- Ni2CaP2O8 (R-3), neutral oxygen vacancy (V_O) (1-fold site), relative to the pure elements, supercell of 52 atoms: HSE06 (remark: doubtful: it includes the strain energy of another functional's geometry) ΔEf 4.2 eV
- NbV3Te8 (R-3m), sheet, 1 layer: r2SCAN+rVV10 energy of cleavage 0.4 J/m2
- HfTiNiSi3 (Amm2): optB86b-vdW mean density of states in a window of roughly ±0.2 eV centred on EF 0.723 states/eV per atom
- La2MgCa (P4mm), neutral calcium-on-magnesium antisite (Ca_Mg), 32-atom supercell: r2SCAN avg. 1NN radial relaxation around the defect (+ outward, − inward) 0.072 Å, greatest distance moved by any host atom 0.208 Å
- In2Sb4Se4Te5 (Cm): r2SCAN+D3(BJ) mean atomic volume 30 A^3/atom
- Pu2LaB6C3 (R-3m): LDA (remark: not the ground state) magnetic moment per atom 0.8 μ_B/atom
- Pd5Au2Cu (I4/mmm), Pt substituting for Au, 12.5% Pt: PBEsol mean density of states in a window of roughly ±0.4 eV centred on EF 1.139 states/eV per atom
- InSb (indium monoantimonide) (P3m1): r2SCAN a-axis length 4.623 Å, c-axis length 7.609 Å
- InHgCsCl6 (P312): r2SCAN+D3(BJ)+SOC (remark: doubtful: it includes the strain energy of another functional's geometry) ΔHf -1.5 eV atom⁻¹
- MnCuYGe2 (I-4m2): r2SCAN+rVV10 mean density of states in a window of roughly ±0.4 eV centred on EF 0.376 states/eV per atom, spin polarization near the Fermi level -33.74 %, largest local magnetic moment (spin contribution) 3.646 μ_B
- Cu4Ag2AsPS8 (Pm): HSEsol (remark: doubtful: it includes the strain energy of another functional's geometry) energy of mixing ΔE_mix (reference states: AgCu2PS4 and AgCu2AsS4, both in space group Pmn21) 1.130 meV per atom
- In4Sb3P (P-43m): PBEsol polycrystalline longitudinal elastic wave velocity vl 3.717 km s⁻¹, polycrystalline transverse sound velocity 1.982 km s⁻¹, Debye temperature derived from elastic moduli 207.2 K
- Zn8Ag3La3 (C2/m): HSE06 mean density of states in a window of roughly ±0.4 eV centred on EF 0.467 states/eV per atom
- ZnGaAlS4 (I-4), Bi substituting for Zn, 1 in 5: PBEsol+D3(BJ) (remark: doubtful: it includes the strain energy of another functional's geometry) ΔE_sub 3.3 eV
- Ta3WRu2 (P4/mmm), (101) surface, 12.0 Å film: r2SCAN work function Φ 4.3 eV
- FeMoV2 (P4/mmm): LDA mean density of states in a window of roughly ±0.4 eV centred on EF 0.924 states/eV per atom
- Sn2TaS4Se2 (P-3m1), neutral tin self-interstitial (Sn_i), relative to the pure elements, supercell of 36 atoms: r2SCAN+D3(BJ)-ATM+SOC (remark: doubtful: it includes the strain energy of another functional's geometry) ΔEf 0.8 eV
- Cu2GeS3 (Fdd2): PBEsol mean atomic volume 18 A^3/atom
- CuZr2Si4 (Cmcm), (001) facet, 5.5 Å slab: PBEsol mean density of states in a window of roughly ±0.2 eV centred on EF 0.572 states/eV per atom
- Al4AgTi3 (P2/m), neutral aluminum vacancy (V_Al) (next to 2 Ag, 4 Al and 6 Ti), 32-atom supercell: PBEsol mean density of states in a window of roughly ±0.4 eV centred on EF 0.785 states/eV per atom
- CrMo2W (P4/mmm), substitutional vanadium on the chromium site, on 1 of 8 sublattice sites: PBEsol mean density of states in a window of roughly ±0.4 eV centred on EF 0.692 states/eV per atom
- Zn3ZrHfSc (I4/mmm): HSE06 ΔHf -0.3 eV atom⁻¹
- SnCaBa (Pnma), (001) facet, 19.1 Å slab: r2SCAN ionization potential 2.4 eV
- GaIn5Sb6 (P1), neutral antimony vacancy (V_Sb) (site 3 of 3), relative to the pure elements, supercell of 36 atoms: vdW-DF3-opt1 (remark: doubtful: it includes the strain energy of another functional's geometry) ΔEf 2.1 eV
- V3Mo2Pd (P4/mmm): SOGGA mean density of states in a window of roughly ±0.2 eV centred on EF 1.063 states/eV per atom
- ZnAg3La4 (P4/mmm): mBEEF mean density of states in a window of roughly ±0.4 eV centred on EF 0.887 states/eV per atom
- RuLiO3 (R-3c): r2SCAN mean density of states in a window of roughly ±0.2 eV centred on EF 0.552 states/eV per atom
- IrPtSn4 (P4/mmm), Cu substituting for Ir, 1 in 4: PBEsol (remark: doubtful) mean density of states in a window of roughly ±0.4 eV centred on EF 0.332 states/eV per atom
- InPO4 (indium orthophosphate) (I41/amd), substitutional tin on the indium site (Sn_In), on 1 of 6 sublattice sites: DD-RSH-CAM calculated widest band gap in the vicinity of the Fermi level 3.649 eV, calculated occupied-unoccupied gap 0.000 eV [experimental value: undoped InPO4 (Cmcm): band gap 3.8 eV]
- InGaPAs (Pmm2), (010) surface, 6.1 Å film: HSE06 calculated band-gap energy 0.7 eV
- MoPtNi6 (Fmmm): HSE06 mean density of states in a window of roughly ±0.4 eV centred on EF 0.594 states/eV per atom
- Y2CoAl (P4/mmm): HSE06 calculated band-gap energy 0.0 eV